Computed values

According to DFT-HSE06, Ag2BeGeSe4 (I-4, No. 82) has a calculated min. direct gap of 1.69 eV.

At the DFT-HSE06 level, ordered ZnTe0.5Se0.5 (R3m, No. 160) shows a calculated min. direct gap of 1.55 eV and a calculated Eg (with SOC) of 1.26 eV. As measured, ZnTe0.5Se0.5 (alloy, F-43m) has a band gap of 2.12 eV.

At the DFT-HSE06 level, Lu2UHfO8 (I-4, No. 82) shows a calculated min. direct gap of 3.85 eV, a mass per unit volume of 10.45 g cm⁻³ and an E_compound − E_competing phases of 29 meV per atom.

At the DFT-HSE06 level, SrZnSn2O6 (P42/nmc, No. 137) shows a calculated min. direct gap of 3.17 eV.